First-principles data

- NbSi2 (space group P6222), Li on Nb's site: r2SCAN QTAIM atomic charge q(Li) 0.85 e, μ(Li) 0 Bohr magnetons, V_rel -0.9 Å³, d_min(Li-Si) 2.57 Å, d_min(Li-Nb) 3.26 Å
- NbC (space group No. 225), interstitial Li: r2SCAN QTAIM atomic charge q(Li) 0.76 e, μ(Li) 0 Bohr magnetons, V_rel 8.2 Å³, d_min(Li-C) 1.92 Å, d_min(Li-Nb) 2.19 Å
- w-AlN, Li-H pair (Li(Al)–H(i)), charge -1, atom: Li with 1 H at 1.76 Å, 4 N at 1.92 to 2.36 Å and 3 Al at 2.56 to 2.57 Å, part of the defect: r2SCAN ground-state Bader charge of Li 0.81 e
- ZnS (space group No. 216), Li in an interstitial site at the intrinsic (111) stacking fault, in the q = +1 charge state: r2SCAN Bader charge of Li at the lowest-energy site in the fault 0.89 e, dNN(Li), lowest-energy fault site 2.452 Å, net atomic charge of Li from Bader analysis, far from the fault 0.87 e, distance between Li and its closest neighboring atom, far from the fault 2.333 Å
- beta-Ga2O3 (space group C2/m), C on O's site next to interstitial Li, charge -1, on the O site with 4 Ga at 1.87 to 2.07 Å, atom: Li with 3 O at 1.80 to 1.89 Å, 1 C at 2.21 Å and 2 Ga at 2.25 to 2.30 Å, part of the defect: r2SCAN ground-state Bader charge of Li 0.82 e
- RuSi (space group No. 221), Li diffusion by exchange with a vacancy, substituting for Si, as a complex with a vacant Si site: r2SCAN QTAIM (Bader) net atomic charge of Li at the saddle point 0.82 e, μ(Li) at the transition state 0 Bohr magnetons, saddle-point relaxation volume -3.4 Å³, minimum Li-Ru distance at the transition state 2.26 Å